{"formula": "rutile GeO2 (P42/mnm) with Mo on 6.25% of the Ge sites (2.2×10²¹ cm⁻³)", "case": "periodic array of neutral dopants, at the undoped r2SCAN lattice, no spin-orbit coupling", "xc": "r2SCAN", "remark": "not checked against measurements", "Mo share of the CB edge [%]": 0.9, "Ec(minority spin) − Ec(majority spin) [eV]": 0.024}